Relaxed structures from a DFT study of the gas-phase ligand exchange Ni(CH2CHCH2)2 + GeH4 → NiH(CH2CHCH2) + GeH3CH2CHCH2

They can include metastable forms and fragments. Learned potentials proposed many of the starting structures.

The products' complex (6 C, 1 Ge, 14 H and 1 Ni atoms, singlet), relaxed in ωB97X-D3(BJ):
22
pbc="F F F"
Ni 0.801 -0.076 0.282
C 1.49 1.456 1.459
H 0.704 2.186 1.231
H 1.755 1.359 2.515
C 2.412 1.082 0.47
H 3.327 0.561 0.777
C 1.998 0.982 -0.883
H 1.29 1.714 -1.291
H 2.673 0.536 -1.616
C -0.34 -0.748 1.785
H 0.313 -1.361 2.415
H -0.85 0.078 2.289
C -0.83 -1.246 0.58
H -0.566 -2.268 0.291
C -2.065 -0.687 -0.089
H -2.919 -1.361 0.098
H -2.331 0.289 0.346
Ge -1.897 -0.465 -2.027
H -3.31 -0.315 -2.634
H -1.092 0.796 -2.374
H 0.666 -0.812 -0.975
H -1.229 -1.702 -2.65
